Q: What does optB88-vdW//r2SCAN+rVV10 give for the reaction Hf(NMe2)4 → HfC8H24N4(H)* (in which the surface's O-H bond parts, with what it took from the surface in brackets; Hf(NMe2)4 = tetrakis(dimethylamido)hafnium) at a full inhibitor layer of 1-hexyne (bound by BuCCH + OH* → C6H9* + H2O; 5.0 per nm²) on amorphous HfO2 with 6.7 OH per nm² (1.19 nm² cell) (remark: not checked against measurements; a higher saddle may lie on the way; an unconfirmed saddle; one patch of a glass that a learned potential made; the inhibitors move aside, over an unknown barrier)?
A: The ETS − E(separated reactants) is 1.80 eV and the Ea from the adsorbed state is 2.86 eV.

Q: What does r2SCAN+rVV10 give for tris(cyclopentadienyl)lanthanum adsorbed on a full inhibitor layer of butanethiol (bound by BuSH → C4H9S* + ½ H2; 5.6 per nm²), less one molecule per cell, on bare TiN(100) (1.78 nm² cell) (remark: the reference layer relaxed to a lower form)?
A: The closest La···C contact, La of the molecule to C of an inhibitor is 3.20 Å, the La height of the precursor above the pristine layer's top heavy atom is 2.5 Å and the net molecular charge in the adsorbed state (Bader partitioning) is 0.00 e.